Calculated properties

DFT-PBEsol gives ZnCuSrGe$_{2}$ (No. 119) ((001)-plane biaxial strain: +1.5%) (remark: doubtful) a mean in-plane stress, positive in tension of 2.077 GPa.
DFT-PBEsol predicts that Ni5Al3 (Cmmm) (-3% biaxial strain in the (001) plane) has a mean in-plane stress, positive in tension of -10.30 GPa.
DFT-PBE gives Ni2B (I4/mcm) (-2% biaxial strain in the (100) plane) (remark: doubtful) a mean in-plane stress, positive in tension of -7.670 GPa.
DFT-PBE predicts that ordered Ge$_{0.25}$Si$_{0.75}$O$_{2}$ (No. 143) ((10-10)-plane biaxial strain: +2%) has a mean in-plane stress, positive in tension of 3.228 GPa.